[r2SCAN meta-GGA] PbSi7C8 (No. 6): density = 4.640 g/cm^3, nearest-neighbor distance averaged over all atoms = 1.896 angstrom, length of lattice vector a = 5.473 angstrom, lattice parameter b = 3.148 angstrom, lattice parameter c = 10.38 angstrom, β (conventional cell) = 90.01 degrees
[PET-MAD-S 1.6+D3(BJ) (machine-learned potential)] Ga2TeSe (No. 160) (remark: without LO-TO splitting): highest Γ-point phonon frequency = 295 cm-1
[r2SCAN meta-GGA] TmNiP (No. 216): volume = 17.0 Å³/atom
[DFT (PBEsol)] CrMoN2 (No. 25): density = 8.189 g/cm^3, nearest-neighbor distance averaged over all atoms = 2.076 angstrom, length of lattice vector a = 2.708 angstrom, lattice parameter b = 2.767 angstrom, lattice parameter c = 4.763 angstrom, mean distance d_avg of the 6 nearest atoms from the Cr site = 2.065 angstrom